r2SCAN gives N on O's site in amorphous InGaZnO4 (cooled at 3 K/ps) (charge -1, as a nitride ion, with N bonded to Ga at 1.84 Å, Zn at 1.92 Å, Zn at 1.96 Å, Zn at 1.97 Å) (remark: a learned potential made the glass) an ω_max of the defect (harmonic, host fixed) of 740 1/cm and a Bader charge of that N of -1.56 e.